Computed values

* CoSn(SO4)2 (P-1): r2SCAN+U average QTAIM charge of Co 1.53 e, average QTAIM charge of Sn 1.64 e, average QTAIM charge of S 4.08 e, average QTAIM charge of O -1.42 e